Formula  Symmetry  System  expt.  Theory  Remark  Result
S<sub>4</sub>Se<sub>2</sub>Sn<sub>2</sub>Zr  C2/m  selenium-site arsenic, on 1 of 12 sublattice sites  -  HSE06+D3(BJ)  -  theoretical widest gap near the Fermi level 0.541 eV; theoretical gap between filled and empty levels 0.000 eV
Co<sub>2</sub>Mo<sub>2</sub>W  I4mm  (110) slab, film 10.9 angstroms in thickness  -  r²SCAN+rVV10  doubtful: it includes the strain energy of another functional's geometry  surface energy 3.23 J/m2
Fe<sub>3</sub>NiPt<sub>4</sub>  Pmma  -  -  r2SCAN meta-GGA  -  density of states within about 0.4 eV of the Fermi level 0.620 states/eV per atom; spin polarisation near the Fermi level -48.08 %; largest spin moment on one atom 3.367 μB
GaGeMn  P4/nmm  -  saturation moment per atom = 0.553 μB (Cu2Sb type)  SOGGA  -  net moment 0.55 μB/atom
ordered In<sub>0.5</sub>Ga<sub>0.5</sub>Bi  C2/m  (110) slab, film 12.8 angstroms in thickness  -  mBEEF  doubtful: it includes the strain energy of another functional's geometry  surface energy 0.37 J/m2
alpha-tin monosulfide  Pnma  tin-site molybdenum, on 1 of 16 sublattice sites  -  DFT (PBEsol)  doubtful: it relaxed to a cell whose proportions differ from the given one's by over 8%  substitution energy 2.09 eV
GaIn<sub>5</sub>P<sub>6</sub>  C2  neutral indium-on-phosphorus antisite (site 1 of 3), 36-atom supercell, elemental reference states  -  PET-OMat-S+D3(BJ) (machine-learned potential)  -  defect formation energy 2.60 eV
Ag<sub>2</sub>Ti<sub>3</sub>  I4/mmm  neutral titanium-on-silver antisite, 25-atom supercell, Ag-rich conditions  -  MACE-MPA-0 (machine-learned potential)  doubtful: it relaxed to a cell whose proportions differ from the given one's by over 8%  defect formation energy 0.52 eV
CsRbY2Se4  P-6m2  -  -  r2SCAN meta-GGA  -  volume 31.6 Å³/atom
VSe (vanadium monoselenide)  Cmcm  vanadium-site tantalum, on 1 of 16 sublattice sites  -  DFT (PBEsol)  doubtful  substitution energy 0.88 eV
As<sub>2</sub>Ga<sub>5</sub>N<sub>2</sub>P  R3m  (11-20) slab, film 7.3 angstroms in thickness  -  DFT (PBEsol)  -  electron affinity 4.24 eV
PSi<sub>3</sub>Te<sub>4</sub>Y<sub>8</sub>  R-3m  neutral silicon interstitial, cell size N<sub>atoms</sub> = 32  -  r2SCAN meta-GGA  -  density of states within about 0.4 eV of the Fermi level 0.258 states/eV per atom